Calculated properties

Task: estimate the MACE-MPA-0 (machine-learned potential) result for Y6Sb3Te2Se (C2/m).
Answer: atomic volume 28.8 Å^3/atom

Task: estimate the optB86b-vdW result for Hf₂TaVS₄Se₄ (C2/m).
Answer: computed band gap Eg 0.00 eV

Task: estimate the PET-OMAD-S (machine-learned potential) result for HfTaVSi₆ (P2).
Answer: modulus of rigidity (Hill average) 114.8 GPa, Young's modulus (Voigt–Reuss–Hill average) 278.3 GPa, Poisson's ratio from the Hill-averaged bulk and shear moduli 0.212, longitudinal wave speed cL in a polycrystal 6.468 km/s, vt (polycrystal) 3.909 km/s and θD^el 531.1 K

Q: What does PBEsol give for Ga₂AlBSb₄ (P3m1) (ε_biax = +2% in the (0001) plane)?
A: The atomic volume is 26.7 Å^3/atom.